Calculated properties

monoclinic Cu₃PS₂Se₂ (Pc) was studied in r²SCAN, where its ΔEf equals -0.28 eV atom⁻¹.
The (112̄6) surface of rhombohedral Al₃O₆Ru (R3̄) was studied in r²SCAN, where its specific surface energy equals 1.97 J/m^2.
Within r²SCAN+rVV10, the (0001) surface of La4Ir11 (P-3m1) is found to have a work function φ of 2.81 eV.
Within r²SCAN+rVV10, trigonal BaHf₄Lu₂S₁₂ (P3̄) is found to have a ΔEf of -2.02 eV atom⁻¹.
A neutral Ni vacancy in Lu5Co6Ni5 (R-3m) was studied in r²SCAN, where its total magnetic moment difference (cell with one vacancy minus perfect cell) equals 0.29 μB.
triclinic Al₂Hg₃Li₂Mg₂S₉ (P1) was studied in r²SCAN+rVV10, where its average volume per atom equals 22.0 Å3/atom.
Within r²SCAN, hexagonal Be₃N₃Ta (P6̄m2) is found to have a shear elastic modulus of 214 GPa and a tensile modulus of 506 GPa.
Within r²SCAN+rVV10, triclinic CsS₅Se₄ (P1̄) is found to have a mass per unit volume of 3.29 g/cm³, an energy relative to competing phases of 72 meV/atom and an E_coh of 2.90 eV atom⁻¹.
Within HSE06, monoclinic Ag₂CaO₄Ti (C2/c) is found to have a ΔEf of -2.04 eV atom⁻¹.
Within band alignment in G0W0 (on r²SCAN's bands), the (0001) surface of rhombohedral AlAsO₄ (R3̄) is found to have an ionization energy (G0W0) of 11.09 eV and a G0W0 electron affinity of the most stable surface of 5.70 eV.
Within derived from a search for surface states (r²SCAN), Sr4GeSi3O8(OH)8 (C2) (remark: may differ on a face or cut of like energy) is found to have a fraction of the bulk semilocal band gap retained at the surface of 91 %.
Within r²SCAN, monoclinic As₄KLi₂Mn₄Rb (Cm) is found to have a ΔEf of -0.62 eV atom⁻¹.
Within r²SCAN, tetragonal AsMgNTh (P4/nmm) (elements: metals) (remark: another defect is cheaper) is found to have a minimum swap energy ΔE_swap over pairs of unlike atoms of 6.14 eV.
monoclinic As₂PPd₂Sb (P2/c) was studied in r²SCAN, where its compression modulus equals 82 GPa.
Within r²SCAN, Zn3H2O2 (P-4m2) is found to have a mass per unit volume of 4.82 g/cm³, an energy relative to competing phases of 81 meV/atom and an E_coh of 2.96 eV atom⁻¹.
Within HSE06, CaWO4 (I41/a) is found to have a calculated Eg (direct) of 5.83 eV, a mass per unit volume of 6.05 g/cm³ and an energy relative to competing phases of -115 meV/atom. Experiment gives CaWO4 (I41/a) a density of 6.1 g/cm³ (scheelite, synthetic).